compound & space group & system & functional & remark & result \\
\hline
Y2Pd & Pnma & (100) surface, ending in Y over Y and Pd & r²SCAN & - & work function 2.74 eV \\
AlN & P42/mnm & P on N's site & HSE & further charges may be stable & transition level above valence band (+4/+3) 0.31 eV; transition level below conduction band (+4/+3) 4.90 eV; transition level above valence band (+3/+2) 0.32 eV; transition level below conduction band (+3/+2) 4.89 eV; transition level above valence band (+2/+1) 0.58 eV; transition level below conduction band (+2/+1) 4.63 eV \\
BaAgScTe2Se & Cmcm & Se vacancy (V_Se) & HSE & further charges may be stable; By its imaginary polar vibration the perfect crystal would distort at 0 K, and these numbers are for the undistorted form & transition level above valence band (+2/0) 0.42 eV; transition level below conduction band (+2/0) 0.82 eV \\
Y5Sb4S & I4/m & (110) surface, YSb-terminated, with Sb beneath & r2SCAN+rVV10 & - & outer atoms move out from slab middle (Y) -0.27 Å; outer atoms move out from slab middle (Sb) 0.16 Å \\